Relaxed structures from a DFT study of the etch step *YF + HF(g) → *YF-F + H (on 1 O), where F is shared with Y and Y (HF splitting its H-F bond) on fluorinated bixbyite Y2O3(111), with 3.1 bridging F per nm²

They can include metastable forms, forms that only their symmetry keeps from distorting, and reference structures, such as a clean host or a free molecule. Many lattices were held, and may come from another functional. Learned potentials proposed many of the starting structures, and made any amorphous part.

A slab (13 F, 1 H, 66 O and 48 Y atoms), relaxed in r2SCAN+rVV10 with the first 43 atoms held:
128
Lattice="14.9658 0 0 -7.4829 12.9608 0 0 0 25" pbc="T T F"
F 4.047 0.017 6.001
F 12.923 3.493 6
F 5.474 9.456 6.006
F 0.049 6.609 6.212
F -1.782 9.61 6.212
F 1.732 9.696 6.212
O 3.622 6.319 6.573
O -3.82 6.661 6.574
O 0.197 12.935 6.573
O 10.936 0.109 6.799
O 9.258 3.16 6.781
O 2.113 3.43 6.799
O 5.593 3.358 6.781
O 7.597 6.435 6.781
O 9.4 9.412 6.8
Y -1.973 5.538 7.064
Y 3.67 8.479 7.064
Y -1.698 11.896 7.064
Y 3.773 2.04 7.223
Y 7.346 2.067 7.154
Y 11.31 2.242 7.223
Y 9.499 5.325 7.154
Y 5.602 5.561 7.154
Y 7.366 8.671 7.223
Y 0 8.637 7.348
Y 1.765 5.469 7.401
Y -3.626 8.694 7.401
Y 1.86 11.75 7.402
Y 0.272 2.369 7.498
Y -5.563 11.536 7.499
Y 5.291 12.004 7.497
O 1.866 0.789 7.745
O 13.347 1.215 7.743
O 7.237 10.947 7.746
O 5.519 0.789 8.097
O 11.52 4.381 8.097
O -0.263 4.499 8.07
O 5.409 7.783 8.095
O 3.713 10.479 8.072
O -3.451 10.934 8.072
O -1.658 7.551 8.281
O 1.77 7.746 8.28
O -0.112 10.617 8.281
O 7.576 2.32 9.308
O 5.705 5.227 9.305
O 9.16 5.39 9.312
O 11.036 1.943 9.464
O 3.655 2.428 9.466
O 7.765 8.575 9.464
O 2.036 5.163 9.61
O -4.047 8.615 9.624
O 1.993 12.148 9.608
O 0.255 2.146 9.722
O -5.748 11.673 9.723
O 5.512 12.101 9.713
Y 2.117 0.935 10.106
Y 13.1 1.356 10.108
Y 7.237 10.656 10.099
Y 5.643 1.329 10.199
Y 10.978 4.189 10.198
Y 5.827 7.41 10.19
Y 0.002 4.333 10.286
Y -3.742 10.795 10.303
Y 3.744 10.815 10.303
Y 7.49 4.309 10.374
Y 3.958 4.437 10.433
Y 9.147 1.214 10.459
Y 1.867 7.306 10.51
Y 9.329 7.296 10.471
Y -2.123 7.691 10.511
Y 0.235 10.944 10.505
O -0.239 6.501 10.879
O 1.987 9.527 10.881
O -1.751 9.917 10.88
O 4.034 0.016 11.009
O 12.946 3.486 10.971
O 5.491 9.458 10.99
O 7.214 0.059 11.213
O 11.305 6.196 11.178
O 3.921 6.699 11.166
O 5.78 3.226 11.399
O 9.267 3.364 11.434
O 7.379 6.324 11.395
O 13.219 0.871 12.333
O 1.652 1.095 12.34
O 7.621 10.972 12.338
O 9.574 0.768 12.518
O 0.284 4.153 12.501
O 3.398 4.278 12.533
O -4.03 10.666 12.532
O 3.831 11.157 12.5
O 9.453 7.825 12.572
O 1.617 7.47 12.848
O -1.861 7.825 12.842
O 0.201 10.629 12.819
Y -0.24 6.271 13.113
Y 2.217 9.668 13.132
Y -1.953 10.031 13.117
Y -1.72 3.158 13.167
Y 5.643 9.867 13.199
Y -3.842 12.908 13.221
Y 7.482 12.95 13.269
Y 3.607 6.459 13.399
Y -3.756 6.572 13.414
Y 5.276 3.438 13.482
Y 7.637 6.564 13.546
Y 0.22 12.783 13.466
Y 9.445 2.988 13.615
Y 1.91 3.085 13.556
Y 9.189 9.709 13.564
Y 11.257 0.13 13.654
O -2.075 5.201 13.812
O 4.029 8.566 13.809
O -1.891 12.176 13.844
O 9.388 5.229 13.928
O 5.653 5.546 13.904
O 7.172 2.275 13.952
O 11.434 2.325 13.983
O 3.759 1.992 14.092
O 7.298 8.671 14.074
F -0.041 2.038 14.416
F 5.76 11.896 14.434
F -5.675 11.985 14.415
F 2.102 11.583 14.476
F 1.922 5.197 14.579
F -3.946 8.683 14.584
H 7.333 2.054 14.883
F 9.097 1.12 15.04

A slab (13 F, 1 H, 66 O and 48 Y atoms), relaxed in r2SCAN+rVV10 with the first 43 atoms held:
128
Lattice="14.9658 0 0 -7.4829 12.9608 0 0 0 25" pbc="T T F"
F 4.047 0.017 6.001
F 12.923 3.493 6
F 5.474 9.456 6.006
F 0.049 6.609 6.212
F -1.782 9.61 6.212
F 1.732 9.696 6.212
O 3.622 6.319 6.573
O -3.82 6.661 6.574
O 0.197 12.935 6.573
O 10.936 0.109 6.799
O 9.258 3.16 6.781
O 2.113 3.43 6.799
O 5.593 3.358 6.781
O 7.597 6.435 6.781
O 9.4 9.412 6.8
Y -1.973 5.538 7.064
Y 3.67 8.479 7.064
Y -1.698 11.896 7.064
Y 3.773 2.04 7.223
Y 7.346 2.067 7.154
Y 11.31 2.242 7.223
Y 9.499 5.325 7.154
Y 5.602 5.561 7.154
Y 7.366 8.671 7.223
Y 0 8.637 7.348
Y 1.765 5.469 7.401
Y -3.626 8.694 7.401
Y 1.86 11.75 7.402
Y 0.272 2.369 7.498
Y -5.563 11.536 7.499
Y 5.291 12.004 7.497
O 1.866 0.789 7.745
O 13.347 1.215 7.743
O 7.237 10.947 7.746
O 5.519 0.789 8.097
O 11.52 4.381 8.097
O -0.263 4.499 8.07
O 5.409 7.783 8.095
O 3.713 10.479 8.072
O -3.451 10.934 8.072
O -1.658 7.551 8.281
O 1.77 7.746 8.28
O -0.112 10.617 8.281
O 7.591 2.307 9.312
O 5.704 5.23 9.302
O 9.165 5.398 9.304
O 11.026 1.935 9.471
O 3.644 2.428 9.461
O 7.77 8.577 9.459
O 2.037 5.16 9.619
O -4.038 8.61 9.619
O 1.991 12.152 9.63
O 0.251 2.14 9.718
O -5.746 11.669 9.719
O 5.504 12.1 9.716
Y 2.113 0.937 10.078
Y 13.092 1.359 10.093
Y 7.235 10.654 10.094
Y 5.644 1.337 10.198
Y 10.987 4.192 10.188
Y 5.833 7.404 10.186
Y 0.008 4.324 10.296
Y -3.736 10.783 10.292
Y 3.732 10.793 10.295
Y 7.485 4.31 10.361
Y 9.13 1.21 10.51
Y 3.968 4.432 10.463
Y 1.873 7.306 10.524
Y 9.334 7.297 10.465
Y -2.105 7.673 10.503
Y 0.217 10.958 10.541
O -0.226 6.484 10.89
O 1.964 9.535 10.913
O -1.753 9.893 10.896
O 4.025 0.014 11
O 12.94 3.476 10.991
O 5.495 9.45 10.983
O 7.184 0.059 11.213
O 11.314 6.197 11.176
O 3.931 6.698 11.174
O 5.771 3.236 11.367
O 9.287 3.389 11.394
O 7.392 6.329 11.385
O 13.2 0.872 12.326
O 1.643 1.085 12.33
O 7.625 10.979 12.327
O 0.281 4.118 12.51
O -4.031 10.674 12.51
O 3.83 11.137 12.478
O 9.56 0.822 12.625
O 3.433 4.278 12.565
O 9.471 7.848 12.562
O -1.832 7.796 12.836
O 1.628 7.474 12.854
O 0.152 10.659 12.884
Y -0.201 6.238 13.133
Y -1.977 9.945 13.127
Y -1.752 3.156 13.201
Y 2.19 9.693 13.161
Y 5.634 9.847 13.19
Y -3.972 12.926 13.155
Y 7.468 12.952 13.263
Y 3.641 6.434 13.402
Y -3.742 6.577 13.402
Y 5.468 3.33 13.523
Y 7.635 6.571 13.539
Y 9.187 9.716 13.548
Y 11.358 0.128 13.564
Y 1.958 3.105 13.558
Y 9.38 3.077 13.55
Y 0.221 12.911 13.565
O 7.371 2.253 13.811
O -2.071 5.196 13.819
O 4.019 8.569 13.812
O 9.404 5.287 13.909
O 5.698 5.508 13.889
O 3.81 1.948 14.025
O 11.385 2.297 14.066
O 7.302 8.679 14.065
O -2.106 12.078 14.055
F -0.046 2.025 14.406
F 5.775 11.884 14.418
F -5.712 11.991 14.406
F -3.862 8.736 14.523
F 2.207 11.777 14.479
F 1.867 5.211 14.558
H -1.698 12.307 14.929
F -0.261 12.711 15.618
